[DFT (r2SCAN)] KCuPuS3 (Cmcm): bulk modulus = 35 GPa
[r2SCAN+rVV10] BaMnBiF (#129): bulk modulus = 45 GPa
[DFT (r2SCAN)] Mg3Zn2Ga2 (Immm): bulk modulus = 59 GPa
[DFT (r2SCAN)] Y2SnGe (P21/m): bulk modulus = 76 GPa
[DFT (r2SCAN)] MgHf2Mo (#123): bulk modulus = 93 GPa
[r2SCAN+rVV10] C3H7O2N (P-1): bulk modulus = 11 GPa
[DFT (r2SCAN)] Ti6Pd5Pt (#71): bulk modulus = 172 GPa
[DFT (r2SCAN)] Ta3GeB (Cmcm): bulk modulus = 223 GPa